First-principles data

amorphous InGaZnO4 (quenching rate = 3 K/ps) containing one interstitial O2 molecule, at a site beside a void where it rests at charge 0 as a triplet O2 molecule, with O bonded to Zn at 2.43 Å, and O bonded to no metal by HISS (remark: a learned potential made the glass; not checked against measurements, and a related check on crystals missed; one site in one model; includes a lasting rearrangement of the glass) → effective correlation energy U 0.28 eV
V_O centre in the near-interface region of the SiO2/4H-SiC(11-20) system, 4.9 Å into the amorphous SiO2 from interface 1, at a site bonded to 2 Si by DFT-HSE06 (remark: one site in one model; not converged with the cell's size; this method missed its lab check) → effective U for charge state +1 -1.66 eV